First-principles data

Formula & Symmetry & Theory & Volume [Å³ per atom] \\
\hline
ZnZr3C & Cmcm & r²SCAN & 17.8 \\